Calculated properties

W₅Nb₄ (space group P-3m1) / DFT-HSE06 / E_f: -0.06 eV atom⁻¹
Al₂Si₂O₇ (space group P2₁/c) / DFT (LDA) (remark: doubtful: it includes the strain energy of another functional's geometry) / E_f: -3.17 eV atom⁻¹; vs measured: Al2Si2O7 (metakaolinite): formation enthalpy = -792.7 kcal/mol (298 K)
Hf₄MgN₅ (space group I4/m), uniaxially strained by +1.5% along [001] / MACE-MPA-0 (machine-learned potential) / strain energy E_s: 2.772 meV/atom / uniaxial stress σ (positive in tension): 5.111 GPa
MgPbSeTe (space group P2/m) / DFT-r2SCAN / lattice constant a: 7.381 Å / lattice parameter b: 4.267 Å / cell length c: 7.492 Å / ρ: 6.524 g/cm3 / average nearest-neighbor distance ⟨d_NN⟩: 2.962 Å / conventional unit cell angle β: 109.1 degrees
V6MnCo (space group Pm-3) / rev-vdW-DF2 / electronic density of states near the Fermi level (within about 0.2 eV): 0.962 states/eV per atom
SeO₂ (space group P2₁2₁2₁), at 1 GPa / HSE06+D3 / lattice constant a: 4.275 Å / lattice parameter b: 5.068 Å / cell length c: 7.969 Å / ρ: 4.269 g/cm3 / average nearest-neighbor distance ⟨d_NN⟩: 1.671 Å / minimum first-shell coordination distance d_min of O: 1.618 Å; vs measured: SeO2 (selenolite, P42/mbc) at ambient pressure: density = 4.16 g/cm³ (calculated from X-ray cell)
LiSb₃O₄Br₂ (space group Amm2), -1% biaxial strain parallel to (100) / r2SCAN+D4+SOC / volume: 17.0 Å3/atom
Ni6Ag2SnPb11 (space group Pm) / DFT-PBEsol / electronic density of states near the Fermi level (within about 0.4 eV): 0.500 states/eV per atom
beta-oxygen (O) / rVV10 / maximum spin magnetic moment on a single atom: 0.646 Bohr magnetons / total-energy difference E − E_C2/m: 8.25 meV/atom
RuPtRhAl (space group F-43m), on the lattice of RuPtNiAl / MVS (remark: doubtful: the average over energy may be far from the value at the Fermi level itself, and can even change the other way) / electronic density of states near the Fermi level (within about 0.2 eV): 1.331 states/eV per atom
AgPt₅ (space group Cmmm) / DFT-PBEsol / electronic density of states near the Fermi level (within about 0.2 eV): 1.139 states/eV per atom
In₄NAs₃ (space group P3m1), uniaxially strained by +1% along [0001] / SevenNet-l3i5 (machine-learned potential) / volume: 25.9 Å3/atom